Simulation summary

[hybrid DFT (HSE06)] SrLaRu2Ge2 [P4mm] (remark: without LO-TO splitting): top optical phonon = 262 cm-1